First-principles data

RuCoNi2Si8 [R3m] by SevenNet-0 (machine-learned potential) -> E_f -0.4 eV/atom
In4Sb3I3 [P2/m], -0.75% biaxial strain in the (001) plane by PET-MAD-S 1.6 (machine-learned potential) -> mean atomic volume 34 Å³/atom